DFT results

Formula & Symmetry & System & Theory & Remark & Formation energy [eV] \\
\hline
Mg6ZnGa & C2/m & neutral Ga-on-Zn antisite, 32-atom cell, from the pure elements & hybrid DFT (HSE06) & doubtful: it includes the strain energy of another functional's geometry & -0.06 \\